Simulation summary

With r2SCAN+D4, we obtain for Ca2LaAgF8 (I4/mmm) a low-frequency dielectric constant of 8.2.
Calculations on Ta2Ti3Ni (R-3m) with MACE-MPA-0 (machine-learned potential) yield a ΔHf of -0.06 eV per atom.
Calculations on HfCu2 (P6/mmm) (+2.25% biaxial strain in the (0001) plane) with PBEsol (remark: without LO-TO splitting) yield an ω_max(Γ) of 221 cm-1.
With PBEsol, we obtain for VInO2 (R-3m) (under +4.5% shear between [0001] and [1-100]) a softest optical mode frequency at q = 0 (negative if unstable) of 50.34 cm-1.
With r²SCAN, we obtain for InLuCsF7 (Amm2) a ΔHf of -3.53 eV per atom.
Calculations on ordered Cd0.2Zn0.8O (R3m) with HSE06 yield a computed minimum vertical band gap of 1.681 eV.
With LDA, we obtain for Nb3Ge2Sn (P3m1) a computed energy gap of 0.00 eV.
Calculations on Ti3Co2Cu (P4/mmm) (-3% biaxial strain in the (001) plane) with r²SCAN yield a softest optical mode frequency at q = 0 (negative if unstable) of 107.2 cm-1.